Calculated properties

DFT (r2SCAN) predicts that C migration by the interstitial mechanism in TiSi2 in Fddd (with a the shortest axis and c the longest) (remark: not checked against measurements) has a migration barrier for diffusion along [100] (without zero-point energy) of 1.02 eV and a migration barrier for diffusion along [100] (with zero-point energy) of 0.99 eV.